Computed values

MoSi2 (molybdenum silicide) in I4/mmm, tetragonal, aluminum incorporated on the silicon sublattice (Al_{Si})
functional: PBEsol
remark: not checked against measurements
relative formation energy of Al (most stable site = 0) under extreme Mo-rich conditions, at which a native defect forms at no energy cost: 0.00 eV
relative formation energy of Al (most stable site = 0) under extreme Si-rich conditions, at which a native defect forms at no energy cost: 1.49 eV
formation energy relative to the most stable Al site, at the midpoint of the chemical potential range: 0.00 eV